Calculated properties

With r2SCAN meta-GGA, we obtain for a (001)-oriented B19 WIr surface an adsorption energy of the undissociated N2 molecule with the r²SCAN meta-GGA of -0.41 eV.

Calculations on the (410) surface of ScRh4Si2 (space group Pnma) with r2SCAN meta-GGA yield an adsorption energy of the undissociated N2 molecule with the r²SCAN meta-GGA of -1.01 eV.

With r2SCAN meta-GGA, we obtain for a (100)-oriented Ca5Ge3O surface (space group I4/mcm, No. 140) an adsorption energy of the undissociated N2 molecule with the r²SCAN meta-GGA of -0.31 eV.

With r2SCAN meta-GGA, we obtain for a (0001)-oriented Ru5Ir surface (space group P-62m, No. 189) an adsorption energy of the undissociated N2 molecule with the r²SCAN meta-GGA of -0.75 eV.

With r2SCAN meta-GGA, we obtain for a (001)-oriented LiZr4Te8 surface (space group C2/m, No. 12) an adsorption energy of the undissociated N2 molecule with the r²SCAN meta-GGA of -0.26 eV.

Calculations on a (102)-oriented ZrPdAs surface (space group Pmmn, No. 59) with r2SCAN meta-GGA yield an adsorption energy of the undissociated N2 molecule with the r²SCAN meta-GGA of -1.02 eV.

Calculations on a (111)-oriented ZrGe2 surface (space group Fddd, No. 70) with r2SCAN meta-GGA yield an adsorption energy of the undissociated N2 molecule with the r²SCAN meta-GGA of -0.18 eV.

With r2SCAN meta-GGA, we obtain for a (20-1)-oriented Ca2ZnGa3 surface (space group Cm, No. 8) an adsorption energy of the undissociated N2 molecule with the r²SCAN meta-GGA of -0.28 eV.

Calculations on the (31-2) surface of Nb3Mo7 (space group C2/m) with r2SCAN meta-GGA yield an adsorption energy of the undissociated N2 molecule with the r²SCAN meta-GGA of -2.30 eV.

Calculations on a (118)-oriented Ti5Al11 surface (space group I-4m2, No. 119) with r2SCAN meta-GGA yield an adsorption energy of the undissociated N2 molecule with the r²SCAN meta-GGA of -1.43 eV.

With r2SCAN meta-GGA, we obtain for a (100)-oriented Sr3InO surface (space group Pm-3m, No. 221) an adsorption energy of the undissociated N2 molecule with the r²SCAN meta-GGA of -0.95 eV.

Calculations on a (111)-oriented C15 CaPd2 surface with r2SCAN meta-GGA yield an adsorption energy of the undissociated N2 molecule with the r²SCAN meta-GGA of -0.82 eV.

With r2SCAN meta-GGA, we obtain for a (131)-oriented ReGa2 surface (space group Fddd, No. 70) an adsorption energy of the undissociated N2 molecule with the r²SCAN meta-GGA of -0.83 eV.

With r2SCAN meta-GGA, we obtain for a (0001)-oriented Mn2GaC MAX phase surface an adsorption energy of the undissociated N2 molecule with the r²SCAN meta-GGA of -0.67 eV.

Calculations on a (10-10)-oriented Hf3GeN2 surface (space group P6_3/mmc, No. 194) with r2SCAN meta-GGA yield an adsorption energy of the undissociated N2 molecule with the r²SCAN meta-GGA of -1.03 eV.

With r2SCAN meta-GGA, we obtain for the (001) surface of Fe3GaAl2 (space group Pmmm) an adsorption energy of the undissociated N2 molecule with the r²SCAN meta-GGA of -0.36 eV.